crystal & space group & case & method & calculated band gap [eV] \\
\hline
CuRbH$_{2}$ & No. 15 & - & DFT-HSE06 & 2.47 \\
MgCs$_{2}$SiO$_{4}$ & No. 82 & - & DFT-r2SCAN & 5.20 \\
CuIn2Te3Br & P1 & - & DFT-HSE06 & 1.57 \\
AlBe$_{2}$LiC$_{2}$ & No. 160 & - & DFT-HSE06 & 1.30 \\
Mo$_{2}$InKO$_{8}$ & No. 164 & treated as non-magnetic & DFT-r2SCAN & 4.60 \\
CdHgGeTe$_{4}$ & No. 82 & - & DFT-HSE06 & 1.14 \\
SrPd2Ag4 & I4/mmm & - & DFT-r2SCAN & 0.00 \\
BaSrBe4N4 & P4/m & - & DFT-HSE06 & 1.64 \\
Na$_{5}$Ir$_{2}$HF$_{12}$ & No. 5 & treated as non-magnetic & DFT-r2SCAN & 2.09 \\
Th$_{3}$Si$_{4}$ & No. 115 & - & DFT-r2SCAN & 0.00 \\
BeHI & No. 19 & - & r2SCAN+rVV10 & 4.19 \\
BiAgO$_{2}$ & No. 11 & - & DFT-r2SCAN & 1.58 \\